First-principles data

Within RPBE, orthorhombic TiSi₂ in Fddd (C54-type, b < a < c, compressive loading in the [100] direction, all other stress components zero) (remark: past the first instability in r2SCAN) is found to have a σ_true (compression positive) at compressive strain ε = 12% of 56.5 GPa, a σ_true (compression positive) at compressive strain ε = 14% of 69.1 GPa, a σ_true (compression positive) at compressive strain ε = 14.5% of 70.3 GPa, a σ_true (compression positive) at compressive strain ε = 14.8% of 69.2 GPa, a σ_true (compression positive) at compressive strain ε = 15% of 65.0 GPa and a σ_true (compression positive) at compressive strain ε = 16% of 45.0 GPa.

Within RPBE, cubic ZrN in Fm3̄m (compressive loading in the [110] direction, uniaxial stress state) is found to have a σ_true (compression positive) at compressive strain ε = 0.8% of 2.63 GPa, a σ_true (compression positive) at compressive strain ε = 2% of 6.69 GPa, a σ_true (compression positive) at compressive strain ε = 4% of 14.1 GPa, a σ_true (compression positive) at compressive strain ε = 6% of 23.0 GPa, a σ_true (compression positive) at compressive strain ε = 8% of 32.7 GPa and a σ_true (compression positive) at compressive strain ε = 10% of 42.8 GPa.

RuSi in Pm-3m (in compression along [111], other stresses relaxed) was studied in r²SCAN (remark: past the first instability in r2SCAN), where its σ_true (compression positive) at compressive strain ε = 24% equals 301.6 GPa, its σ_true (compression positive) at compressive strain ε = 26% equals 354.4 GPa, its σ_true (compression positive) at compressive strain ε = 28% equals 413.9 GPa and its σ_true (compression positive) at compressive strain ε = 30% equals 480.6 GPa.

cubic AlAs in F4̄3m (compressive loading in the [111] direction, uniaxial stress state) was studied in RPBE, where its σ_true (compression positive) at compressive strain ε = 0.8% equals 0.97 GPa, its σ_true (compression positive) at compressive strain ε = 2% equals 2.43 GPa, its σ_true (compression positive) at compressive strain ε = 4% equals 4.89 GPa, its σ_true (compression positive) at compressive strain ε = 6% equals 7.34 GPa, its σ_true (compression positive) at compressive strain ε = 8% equals 9.76 GPa and its σ_true (compression positive) at compressive strain ε = 10% equals 12.1 GPa.